DFT results

| Compound | Symmetry | Functional | Result | experiment |
|---|---|---|---|---|
| CaMoO3 | Pnma | r2SCAN meta-GGA | density 5.16 g/cm³; energy above competing phases 35 meV/atom; cohesive energy 5.86 eV/atom | density = 5.171 g/cm³ (perovskite type, X-ray cell volume) |
| Ga₅Co₆Cr | Cmmm, no. 65 | r2SCAN meta-GGA | density 8.96 g/cm³; energy above competing phases 20 meV/atom; cohesive energy 3.97 eV/atom; states at Fermi level 0.41 per eV per atom | - |
| Sc₂Se₃O₉ | P6₃/m, no. 176 | r2SCAN meta-GGA | density 3.51 g/cm³; energy above competing phases -32 meV/atom; cohesive energy 4.88 eV/atom | - |
| zinc-blende AlAs | F-43m | r2SCAN meta-GGA | density 3.70 g/cm³; energy above competing phases -626 meV/atom; cohesive energy 3.86 eV/atom | density = 3.76 g/cm³ (zincblende, calculated from lattice parameter), cohesive energy = 774 kJ/mol (zincblende, heat of atomization at 298 K, from thermochemical data) |
| HfSe5 | Cmcm | vdW-DF3-opt2 | density 6.18 g/cm³; energy above competing phases 16 meV/atom; states at Fermi level 0.00 per eV per atom | - |
| GaV₃C | Cmcm, no. 63 | r2SCAN meta-GGA | density 6.49 g/cm³; energy above competing phases 15 meV/atom; cohesive energy 5.38 eV/atom; states at Fermi level 0.54 per eV per atom | - |
| Na3AlH6 | P21/c | r2SCAN meta-GGA | density 1.52 g/cm³; energy above competing phases -13 meV/atom; cohesive energy 2.35 eV/atom | density = 1.455 g/cm³ |
| V₄CaO₉ | P4/n, no. 85 | r²SCAN+U | density 3.73 g/cm³; energy above competing phases 8 meV/atom | - |
| Ag₂F₅ | P1̄, no. 2 | r2SCAN meta-GGA | density 5.30 g/cm³; energy above competing phases -5 meV/atom; cohesive energy 2.68 eV/atom | - |
| Ta₃YN₆ | Ia3̄, no. 206 | r2SCAN meta-GGA | density 9.55 g/cm³; energy above competing phases 44 meV/atom; cohesive energy 7.06 eV/atom | - |
| SiI2Cl | C2/m | r2SCAN meta-GGA | density 3.17 g/cm³; energy above competing phases 18 meV/atom; cohesive energy 2.84 eV/atom | - |
| Sn₃Ca₂O₈ | C2/m, no. 12 | r2SCAN meta-GGA | density 5.20 g/cm³; energy above competing phases 16 meV/atom; cohesive energy 5.13 eV/atom | - |
| VTi₆O₁₂ | P1, no. 1 | r²SCAN+U | density 4.54 g/cm³; energy above competing phases 35 meV/atom | - |
| BaSrCaMoO6 | F-43m | r2SCAN meta-GGA | density 5.27 g/cm³; energy above competing phases 37 meV/atom; cohesive energy 5.75 eV/atom | - |
| Sc₃Te₂ | Pnma, no. 62 | r2SCAN meta-GGA | density 5.43 g/cm³; energy above competing phases 2 meV/atom; cohesive energy 4.41 eV/atom; states at Fermi level 0.42 per eV per atom | - |
| In₄CdPtTb | P4/mmm, no. 123 | r2SCAN meta-GGA | density 9.59 g/cm³; states at Fermi level 0.276 per eV per atom | - |